polar orthorhombic (Pca21) Hf0.5Zr0.5O2 with Cr on 12.5% of the cation sites and compensating vacancies on 3.12% of the O sites, fully relaxed, single Hf14Zr14Cr4O62 SQS
functional: r2SCAN+rVV10
CN_eff(Cr): 5.3